Simulation summary

r²SCAN+rVV10 gives Ba-doped antipolar orthorhombic Pbca Hf0.75Zr0.25O2 with 3.12% Ba on the cation sites and 1.56% charge-compensating O vacancies on the O sites (cell and ions relaxed to zero stress, single Hf23Zr8BaO63 SQS cell) an effective coordination number around Ba of 7.2, a mean bond distance of Ba to its bonded neighbours of 2.614 Å, an effective coordination number around Hf of 6.7, a mean bond distance of Hf to its bonded neighbours of 2.131 Å, an effective coordination number around Zr of 6.6 and a mean bond distance of Zr to its bonded neighbours of 2.143 Å.